Relaxed structures from a DFT study of Be on Ga's site at the perfect screw dislocation in GaAs (F-43m)

They can include metastable forms and reference structures, such as a clean host or a free molecule. Learned potentials proposed many of the starting structures, and made any amorphous part.

The defect in the dipole's cell (As288BeGa287, charge -1), relaxed in r2SCAN:
576
Lattice="21.2493 -19.6576 2.0034 20.655 19.6576 -2.0062 0 0 16.0337" pbc="T T T"
Ga 30.097 10.232 -0.972
As 27.768 9.466 -0.753
Ga 13.848 6.895 -0.67
As 13.871 9.345 -0.737
As 25.46 6.186 -0.561
Ga 23.057 10.242 -0.555
As 16.169 12.622 -0.555
Ga 25.411 13.549 -0.589
As 18.517 6.136 -0.496
Ga 20.814 7.032 -0.476
Ga 16.204 10.16 -0.544
As 23.103 12.706 -0.497
Ga 18.543 3.69 -0.358
As 20.734 9.475 -0.398
Ga 18.494 13.436 -0.424
As 18.445 15.903 -0.316
Ga 20.736 16.774 -0.289
Ga 40.732 0.396 0.028
As 20.662 19.227 -0.028
Ga 5.786 0.481 0.113
Ga 29.995 0.555 0.299
As 25.7 -3.654 0.386
Ga 14.12 -2.951 0.381
As 5.688 2.923 0.385
Ga 35.981 3.606 0.431
Ga 28.015 -2.809 0.471
As 33.673 2.732 0.602
Ga 8.004 3.696 0.62
As 11.851 -3.881 0.693
As 8.011 6.163 0.733
As 30.408 -6.947 0.839
Ga 11.806 -6.297 0.772
Ga 31.282 6.955 0.905
As 10.342 9.401 0.983
As 31.287 9.413 0.982
As 9.456 -6.97 1.119
Ga 10.333 6.941 1.063
Ga 32.719 -6.152 1.203
As 28.937 6.255 1.217
Ga 12.679 10.168 1.211
As 32.702 -3.665 1.295
As 12.734 2.792 1.33
Ga 28.948 3.833 1.294
Ga 26.595 10.275 1.293
As 15.038 6.109 1.375
As 17.478 9.433 1.429
As 24.278 9.46 1.422
As 26.609 12.739 1.364
Ga 14.997 13.438 1.431
Ga 7.032 -2.771 1.53
Ga 15.039 3.652 1.52
As 21.98 6.169 1.526
Ga 17.348 6.99 1.475
Ga 24.289 7.008 1.45
Be 19.639 10.218 1.477
As 19.628 12.509 1.527
Ga 21.877 13.476 1.524
As 4.733 -3.646 1.587
Ga 35.038 -2.932 1.587
As 26.661 2.909 1.579
As 10.712 -0.565 1.659
As 19.711 2.858 1.681
Ga 22.011 3.72 1.666
As 21.889 15.942 1.682
As 34.891 -0.486 1.905
Ga 12.946 0.376 1.916
Ga 26.606 0.442 1.897
As 17.504 -0.448 2.023
As 24.338 -0.392 1.982
Ga 2.281 0.434 2.006
Ga 19.796 0.414 1.969
Ga 37.22 0.369 2.007
As 6.954 -0.334 2.097
As 20.007 -16.809 2.293
Ga 22.309 -15.954 2.309
As 22.196 -3.689 2.286
Ga 17.569 -2.899 2.273
Ga 24.497 -2.832 2.324
As 22.284 -13.498 2.445
As 19.921 -6.986 2.441
Ga 22.231 -6.141 2.445
As 15.268 -3.749 2.402
As 37.169 2.812 2.387
Ga 4.533 3.73 2.407
Ga 17.624 -12.744 2.491
Ga 24.596 -12.661 2.518
As 17.618 -10.284 2.542
As 24.594 -10.202 2.547
Ga 19.932 -9.443 2.491
Ga 15.277 -6.203 2.538
As 15.308 -13.586 2.59
As 26.912 -6.904 2.605
As 29.269 -3.627 2.611
Ga 10.607 -2.913 2.612
Ga 26.909 -9.36 2.679
As 9.176 3.013 2.721
Ga 32.476 3.636 2.742
Ga 12.961 -9.476 2.759
As 12.966 -7.027 2.773
Ga 29.245 -6.098 2.785
As 32.475 6.102 2.835
Ga 30.029 0.605 2.906
Ga 30.102 10.247 3.039
Ga 9.073 0.608 3.066
As 11.528 6.111 3.135
As 33.927 -7.036 3.2
Ga 8.279 -6.103 3.188
Ga 11.526 3.644 3.228
As 30.127 3.01 3.252
Ga 13.849 6.923 3.331
Ga 27.773 7.011 3.276
As 13.857 9.382 3.261
As 20.729 9.465 3.348
As 27.775 9.466 3.268
As 8.311 -3.631 3.362
Ga 31.569 -2.916 3.361
As 25.461 6.192 3.447
Ga 16.198 10.173 3.365
Ga 23.054 10.236 3.433
As 16.158 12.635 3.446
Ga 25.409 13.54 3.407
As 18.51 6.126 3.495
Ga 20.809 7.026 3.508
As 23.102 12.699 3.492
Ga 18.488 13.446 3.488
As 36.226 -3.761 3.57
As 16.222 2.818 3.583
Ga 18.531 3.677 3.647
Ga 25.485 3.74 3.565
Ga 38.531 -2.916 3.698
Ga 3.529 -2.849 3.65
As 23.182 2.895 3.688
As 18.431 15.912 3.681
Ga 20.723 16.781 3.714
As 38.457 -0.461 3.948
As 27.91 -0.333 3.877
As 3.382 -0.403 3.992
As 20.96 -0.419 3.997
Ga 16.265 0.38 3.965
Ga 23.236 0.448 3.968
Ga 40.748 0.398 4.002
As 20.635 19.234 3.995
As 13.937 -0.479 4.067
Ga 5.648 0.434 4.077
Ga 33.901 0.366 4.056
As 23.48 -16.773 4.288
Ga 18.826 -16 4.329
As 18.737 -3.724 4.292
Ga 21.036 -2.867 4.262
As 31.667 -0.569 4.314
Ga 18.76 -6.177 4.439
As 25.691 -3.637 4.39
Ga 14.075 -2.923 4.388
Ga 27.995 -2.768 4.446
As 5.708 2.905 4.395
As 18.8 -13.542 4.474
As 25.762 -13.473 4.528
Ga 21.112 -12.697 4.458
As 21.104 -10.239 4.498
Ga 23.42 -9.398 4.534
As 16.451 -7.02 4.528
As 23.411 -6.94 4.474
Ga 35.985 3.631 4.456
Ga 14.143 -12.763 4.641
Ga 16.454 -9.475 4.564
Ga 25.727 -6.096 4.564
As 33.68 2.783 4.643
Ga 28.077 -12.654 4.699
As 14.143 -10.31 4.711
As 28.079 -10.201 4.705
As 11.742 -3.661 4.678
Ga 7.996 3.833 4.679
Ga 11.754 -6.147 4.773
As 7.99 6.255 4.757
Ga 30.408 -9.424 4.935
As 30.415 -6.969 4.852
Ga 31.278 6.938 4.906
As 10.35 9.414 4.991
As 31.283 9.4 4.983
As 9.446 -6.946 5.135
Ga 10.338 6.956 5.069
Ga 32.771 -6.303 5.198
As 28.959 6.163 5.237
Ga 12.684 10.18 5.245
As 32.809 -3.886 5.279
Ga 26.582 10.286 5.293
As 12.722 2.737 5.368
Ga 28.955 3.697 5.353
As 15.018 6.077 5.377
As 17.332 9.38 5.42
As 24.27 9.452 5.415
Ga 19.662 10.2 5.425
As 26.593 12.739 5.373
Ga 14.995 13.437 5.443
Ga 7.053 -2.814 5.502
Ga 15.031 3.615 5.535
As 21.975 6.174 5.518
Ga 17.337 6.925 5.475
Ga 24.287 6.999 5.459
As 19.628 12.664 5.519
Ga 21.936 13.508 5.519
As 4.741 -3.662 5.584
Ga 35.081 -2.962 5.59
As 26.639 2.925 5.587
Ga 9.037 0.555 5.673
As 19.71 2.858 5.683
Ga 22.009 3.723 5.664
As 21.909 15.969 5.68
As 35.141 -0.51 5.933
Ga 19.779 0.41 5.945
Ga 26.742 0.486 5.86
As 17.498 -0.457 5.969
As 6.83 -0.391 6.026
As 24.437 -0.376 5.986
Ga 2.273 0.435 6.05
Ga 37.384 0.371 6.018
Ga 12.85 0.332 6.131
As 20.007 -16.81 6.296
Ga 22.309 -15.961 6.311
As 22.209 -3.679 6.302
Ga 17.559 -2.904 6.267
Ga 24.513 -2.819 6.341
As 15.26 -3.759 6.383
As 37.196 2.808 6.388
Ga 4.529 3.729 6.389
As 22.286 -13.504 6.451
Ga 17.629 -12.733 6.503
Ga 24.598 -12.662 6.526
Ga 19.936 -9.435 6.503
As 19.927 -6.979 6.455
Ga 15.274 -6.213 6.533
Ga 22.239 -6.134 6.457
As 15.315 -13.568 6.611
As 17.622 -10.276 6.556
As 24.59 -10.207 6.554
As 26.901 -6.927 6.607
As 29.225 -3.653 6.588
Ga 12.956 -9.483 6.732
Ga 26.91 -9.385 6.681
As 12.956 -7.027 6.719
As 9.17 2.869 6.653
Ga 29.224 -6.112 6.781
Ga 10.605 -3.015 6.825
Ga 32.433 3.642 6.785
As 31.65 -0.593 6.907
As 32.458 6.107 6.85
Ga 30.096 10.231 7.043
As 10.695 -0.589 7.082
As 11.511 6.103 7.139
Ga 8.259 -6.11 7.208
Ga 31.566 -3.02 7.164
Ga 11.481 3.641 7.204
Ga 27.767 7.02 7.25
As 33.921 -7.024 7.268
As 30.124 2.871 7.336
Ga 13.846 6.89 7.339
As 13.851 9.343 7.271
As 27.765 9.466 7.256
As 8.268 -3.652 7.402
Ga 16.17 10.173 7.413
Ga 23.118 10.255 7.445
Ga 25.423 13.553 7.423
As 18.513 6.128 7.511
As 25.461 6.184 7.452
Ga 20.825 6.972 7.526
As 20.804 9.425 7.472
As 16.159 12.63 7.456
As 23.11 12.715 7.508
Ga 18.473 13.464 7.535
As 36.22 -3.766 7.605
Ga 3.555 -2.831 7.649
As 16.243 2.82 7.6
Ga 25.479 3.731 7.601
Ga 38.523 -2.924 7.712
As 23.172 2.896 7.691
Ga 18.543 3.679 7.655
As 18.442 15.921 7.691
Ga 20.74 16.778 7.72
Ga 33.806 0.324 7.856
Ga 23.227 0.447 7.939
As 38.453 -0.471 8.017
As 3.484 -0.384 8.004
As 20.932 -0.415 7.989
As 27.785 -0.388 7.964
Ga 16.427 0.385 7.969
Ga 40.732 0.397 8.041
As 20.662 19.23 7.987
As 14.186 -0.503 8.055
Ga 5.786 0.482 8.129
As 23.473 -16.77 8.3
Ga 18.838 -15.99 8.338
As 18.721 -3.717 8.297
Ga 21.023 -2.863 8.265
Ga 29.995 0.555 8.316
Ga 18.75 -6.173 8.447
As 25.7 -3.654 8.404
Ga 14.12 -2.953 8.397
As 5.688 2.923 8.402
Ga 35.981 3.606 8.447
As 18.808 -13.537 8.481
As 25.765 -13.472 8.539
Ga 21.118 -12.695 8.463
As 21.108 -10.24 8.506
Ga 23.422 -9.4 8.544
As 16.438 -7.013 8.537
As 23.411 -6.945 8.484
Ga 28.015 -2.809 8.488
Ga 16.444 -9.47 8.574
Ga 25.727 -6.108 8.572
As 33.673 2.732 8.619
Ga 8.004 3.696 8.636
Ga 14.129 -12.748 8.654
Ga 28.073 -12.631 8.743
As 14.122 -10.284 8.721
As 28.081 -10.181 8.73
As 11.851 -3.882 8.709
Ga 11.806 -6.298 8.789
As 8.011 6.162 8.75
Ga 30.418 -9.412 8.946
As 30.408 -6.947 8.855
Ga 31.282 6.955 8.922
As 10.341 9.401 9.001
As 31.284 9.413 8.998
As 9.455 -6.97 9.135
Ga 10.333 6.939 9.08
Ga 32.72 -6.152 9.216
As 28.937 6.255 9.233
Ga 12.676 10.17 9.228
As 32.702 -3.665 9.311
As 12.728 2.786 9.347
Ga 28.948 3.833 9.311
Ga 26.608 10.277 9.309
As 15.021 6.093 9.392
As 17.328 9.379 9.444
As 24.291 9.455 9.438
As 26.612 12.74 9.38
Ga 14.991 13.442 9.448
Ga 7.035 -2.77 9.545
Ga 15.033 3.637 9.538
As 21.989 6.16 9.543
Ga 17.339 6.924 9.494
Ga 24.3 7 9.466
Ga 19.644 10.213 9.493
As 19.626 12.669 9.544
Ga 21.935 13.508 9.54
As 4.736 -3.642 9.602
Ga 35.038 -2.932 9.6
As 26.66 2.909 9.596
As 10.711 -0.568 9.676
As 19.711 2.855 9.698
Ga 22.013 3.708 9.683
As 21.898 15.963 9.698
As 34.892 -0.486 9.921
Ga 12.945 0.371 9.934
Ga 26.606 0.442 9.914
As 17.503 -0.45 10.04
As 24.337 -0.39 9.999
Ga 2.283 0.437 10.021
Ga 19.796 0.41 9.986
Ga 37.22 0.368 10.021
As 6.956 -0.333 10.113
As 20.007 -16.808 10.309
Ga 22.309 -15.953 10.325
As 22.196 -3.688 10.303
Ga 17.569 -2.9 10.29
Ga 24.497 -2.831 10.341
As 15.268 -3.75 10.419
As 37.17 2.811 10.403
Ga 4.534 3.731 10.424
As 22.284 -13.498 10.461
Ga 17.624 -12.744 10.508
Ga 24.596 -12.661 10.534
Ga 19.932 -9.442 10.508
As 19.921 -6.986 10.458
Ga 22.231 -6.141 10.462
As 15.308 -13.585 10.607
As 17.618 -10.284 10.559
As 24.595 -10.202 10.563
As 26.913 -6.904 10.622
Ga 15.277 -6.204 10.555
As 29.27 -3.628 10.628
Ga 10.608 -2.914 10.629
Ga 26.911 -9.36 10.696
As 9.176 3.013 10.739
Ga 12.96 -9.477 10.776
As 12.966 -7.027 10.79
Ga 29.246 -6.098 10.802
Ga 32.476 3.635 10.759
Ga 30.029 0.605 10.922
As 32.475 6.102 10.852
Ga 9.074 0.608 11.084
Ga 30.102 10.247 11.057
As 33.925 -7.035 11.217
Ga 8.283 -6.102 11.205
Ga 11.526 3.642 11.247
As 11.526 6.109 11.154
As 30.128 3.01 11.268
Ga 27.775 7.012 11.294
As 13.84 9.379 11.287
As 27.774 9.467 11.291
As 8.312 -3.631 11.379
Ga 31.57 -2.916 11.378
Ga 13.848 6.918 11.356
Ga 16.167 10.184 11.44
Ga 25.42 13.544 11.427
As 18.506 6.117 11.524
As 25.463 6.191 11.467
Ga 20.819 6.964 11.541
As 20.802 9.417 11.511
Ga 23.115 10.246 11.463
As 16.149 12.642 11.468
As 23.109 12.705 11.519
As 36.225 -3.759 11.587
As 16.22 2.814 11.602
Ga 25.486 3.739 11.583
Ga 18.464 13.472 11.564
Ga 38.527 -2.913 11.714
Ga 3.541 -2.837 11.666
As 23.181 2.899 11.711
Ga 18.531 3.664 11.668
As 18.428 15.931 11.706
Ga 20.728 16.784 11.738
As 27.91 -0.333 11.894
As 38.457 -0.459 11.965
As 3.385 -0.396 12.009
As 20.959 -0.418 12.015
Ga 16.264 0.376 11.983
Ga 23.236 0.45 11.986
Ga 40.749 0.399 12.019
As 20.636 19.236 12.013
As 13.936 -0.481 12.085
Ga 5.652 0.439 12.094
Ga 33.902 0.365 12.073
As 23.48 -16.771 12.305
Ga 18.826 -16.001 12.345
As 18.737 -3.723 12.309
Ga 21.036 -2.867 12.279
As 31.667 -0.57 12.331
As 25.691 -3.637 12.407
Ga 14.075 -2.925 12.405
As 5.709 2.908 12.412
As 18.8 -13.543 12.491
As 25.762 -13.472 12.545
Ga 21.112 -12.697 12.474
As 21.105 -10.239 12.514
As 16.451 -7.02 12.545
As 23.411 -6.94 12.491
Ga 18.76 -6.177 12.456
Ga 27.995 -2.768 12.463
Ga 35.985 3.629 12.473
Ga 16.454 -9.475 12.58
Ga 23.42 -9.398 12.551
Ga 25.727 -6.096 12.58
Ga 14.143 -12.763 12.658
Ga 28.077 -12.653 12.716
As 14.142 -10.311 12.728
As 28.081 -10.201 12.723
As 11.742 -3.662 12.695
As 33.681 2.782 12.659
Ga 7.998 3.834 12.697
Ga 11.754 -6.147 12.79
As 7.99 6.256 12.774
As 30.416 -6.969 12.87
Ga 31.279 6.938 12.923
Ga 30.41 -9.425 12.955
As 10.35 9.413 13.013
As 31.284 9.4 13.001
Ga 10.339 6.956 13.089
As 9.447 -6.946 13.153
Ga 32.771 -6.303 13.219
As 32.81 -3.886 13.298
As 28.959 6.163 13.255
Ga 12.684 10.179 13.281
Ga 26.584 10.286 13.322
As 12.722 2.737 13.386
Ga 28.955 3.697 13.369
As 15.018 6.077 13.399
As 26.593 12.739 13.396
Ga 7.055 -2.812 13.52
Ga 17.336 6.924 13.51
Ga 24.288 6.999 13.478
As 17.333 9.38 13.459
As 24.272 9.453 13.463
Ga 14.995 13.435 13.481
As 4.743 -3.658 13.603
Ga 35.081 -2.963 13.611
As 26.64 2.926 13.605
Ga 15.031 3.615 13.555
As 21.976 6.176 13.566
Ga 19.663 10.198 13.556
As 19.628 12.663 13.557
Ga 21.936 13.507 13.553
Ga 9.038 0.556 13.691
As 19.71 2.858 13.706
Ga 22.009 3.724 13.692
As 21.909 15.968 13.701
Ga 26.742 0.487 13.877
As 17.498 -0.456 13.988
As 35.142 -0.511 13.951
As 6.831 -0.39 14.044
As 24.437 -0.376 14.004
Ga 19.779 0.41 13.963
Ga 37.385 0.368 14.038
Ga 12.85 0.332 14.148
Ga 2.275 0.436 14.068
As 20.007 -16.81 14.313
Ga 22.309 -15.96 14.328
As 22.209 -3.679 14.32
Ga 17.559 -2.904 14.285
As 15.26 -3.759 14.4
Ga 24.513 -2.818 14.357
As 37.197 2.806 14.406
Ga 4.53 3.729 14.406
As 22.286 -13.504 14.468
Ga 17.629 -12.734 14.52
Ga 24.598 -12.662 14.543
Ga 19.936 -9.436 14.52
As 19.927 -6.979 14.472
Ga 15.274 -6.212 14.55
Ga 22.239 -6.134 14.473
As 15.316 -13.569 14.628
As 17.622 -10.276 14.573
As 24.59 -10.207 14.571
As 26.902 -6.927 14.624
As 29.226 -3.653 14.605
Ga 12.956 -9.482 14.749
Ga 26.91 -9.385 14.698
As 12.957 -7.027 14.737
As 9.172 2.871 14.671
Ga 29.224 -6.112 14.799
Ga 10.605 -3.015 14.843
Ga 32.433 3.642 14.801
As 31.65 -0.593 14.924
As 32.458 6.106 14.867
As 10.695 -0.589 15.1
Ga 8.259 -6.11 15.227
Ga 31.566 -3.02 15.182
Ga 11.483 3.643 15.223
As 11.514 6.104 15.157
As 33.921 -7.025 15.289
Ga 27.765 7.02 15.268
As 8.268 -3.652 15.42
As 30.124 2.871 15.353
As 36.22 -3.767 15.626
As 16.245 2.823 15.619
Ga 25.479 3.733 15.619
Ga 38.523 -2.926 15.748
Ga 3.555 -2.831 15.669
As 23.173 2.896 15.714
Ga 33.806 0.324 15.874
As 38.453 -0.472 16.04
As 3.484 -0.385 16.022
As 20.933 -0.414 16.007
As 27.785 -0.388 15.98
Ga 16.428 0.389 15.987
Ga 23.227 0.447 15.958
As 14.187 -0.501 16.073
As 23.473 -16.768 16.317
As 18.721 -3.717 16.314
Ga 21.023 -2.862 16.282
Ga 18.838 -15.991 16.355
As 18.808 -13.538 16.498
Ga 21.118 -12.696 16.48
As 21.108 -10.24 16.522
As 23.411 -6.945 16.501
Ga 18.75 -6.173 16.464
As 25.764 -13.471 16.556
Ga 16.444 -9.47 16.59
Ga 23.421 -9.4 16.56
As 16.438 -7.013 16.554
Ga 25.727 -6.108 16.588
Ga 14.129 -12.748 16.671
As 14.122 -10.284 16.737
As 28.079 -10.181 16.748
Ga 28.073 -12.631 16.76
Ga 30.416 -9.412 16.965
